BaGe2As2 (P42mc) by r2SCAN+rVV10 -> electron density of states mass 0.81 m_e, effective density of conduction states at 300 K 1.8e+19 per cm³, distance to the next conduction band 0.44 eV, hole mass 0.30 m_e, hole density of states mass 0.29 m_e, effective density of valence states at 300 K 3.8e+18 per cm³
VTaCsS5 (P-1, triclinic) by r2SCAN+rVV10 -> mean Bader charge (Cs) 0.84 e, mean Bader charge (Ta) 2.18 e, mean Bader charge (V) 1.56 e, mean Bader charge (S) -0.92 e
Eu3O5H4 (P-3m1, trigonal) by HSE06 hybrid DFT -> calculated least direct gap 1.16 eV
Rh2HfY (P4/mmm, tetragonal) by r2SCAN meta-GGA -> shear modulus 40.1 GPa, Young's modulus 110 GPa, Poisson ratio 0.38, density 10.6 g/cm³, hydrostatic bulk modulus 150 GPa, universal anisotropy index 0.59
MoW6Ta (P4/mmm, tetragonal) by r2SCAN meta-GGA -> states at the Fermi level 0.34 per eV per atom
SnRh9Hf2 (P4/mmm, tetragonal) by r2SCAN meta-GGA -> wavelength (dip in reflectance) 510 nm, reflectance (dip in reflectance) 51 %
Ag3MoBr8 (C222) by r2SCAN+U+rVV10 -> magnetisation 0.052 T, spin polarisation at Fermi level 60 %
BiSn3Au4Sr2 (P-4m2, tetragonal) by r2SCAN meta-GGA -> width of hyperbolic range 0.00 eV, mean interband ε2 from 800 to 2500 nm 36
AlB (R3m) by r2SCAN meta-GGA -> mean Bader basin volume (Al) 11.2 Å³, mean Bader basin volume (B) 11.0 Å³
La2RbC6O6N6Cl (P6_3/m, hexagonal) by r2SCAN + SOC -> valence spin splitting 0.00 meV, valence spin splitting coefficient α 0.00 eV Å, conduction spin splitting 0.00 meV, conduction spin splitting coefficient α 0.00 eV Å
AuCa2O2Cl (R-3m, rhombohedral) by r2SCAN shifted to the HSE06 gap -> refractive index at 589 nm (across c) 2.08, refractive index at 589 nm (along c) 2.02
K4OsO6 (R-3c) by r2SCAN meta-GGA -> cohesive energy with spin-orbit coupling 4.13 eV/atom